compound; space group; case; method; remark; result
Zn2SSe; R3m; -1.2% uniaxial strain along [0001]; Stillinger-Weber (force field); -; "strain energy 1.080 meV per atom; uniaxial normal stress (compression negative) -1.337 GPa"
cubic lanthanum aluminium oxide; -; +3.38% shear strain between [001] and [110]; WC; without LO-TO splitting; maximum zone-center phonon frequency (no LO-TO splitting) 702 cm-1
Fe2CoAl; P4/mmm; -; DFT-PBEsol; -; "density of electronic states g(E) within roughly 0.2 eV on either side of the Fermi level 0.928 states/eV per atom; Fermi-surface average of v_F 2.441 10⁵ m/s; DOS spin polarization near E_F -58.49 %; maximum atom-resolved spin moment 1.949 μB"
ZrTaN2; P-6m2; -2.25% uniaxial strain along [11-20]; PET-MAD-S 1.6 (machine-learned potential); without LO-TO splitting; maximum zone-center phonon frequency (no LO-TO splitting) 703 cm-1
Hg2SSe; Cm; -; PET-OMAD-S (machine-learned potential); -; E_f -0.19 eV/atom
TiMoRe2; Fm-3m; -3% biaxial strain in the (110) plane; SCAN; -; "density of electronic states g(E) within roughly 0.2 eV on either side of the Fermi level 0.304 states/eV per atom; Fermi-surface average of v_F 4.536 10⁵ m/s; strain energy 52.11 meV per atom; mean in-plane stress σ_∥ (positive = tensile) -19.31 GPa"
VSn3S4Se4; P-3m1; -1% uniaxial strain along [1-100]; PBE+D3(BJ); -; average transverse strain 0.331 %
ZrPtS2Se2; P2/m; -; optB88-vdW; -; CBM effective mass 0.41 m0